* In3Ga3Al2P8 (space group P3m1): HSE06@PBE theoretical band gap 1.54 eV
* full-Heusler GeMnNi2, uniaxial ε_[001] = +3%, ε⊥ = 0: DFT (PBEsol) theoretical band gap 0.00 eV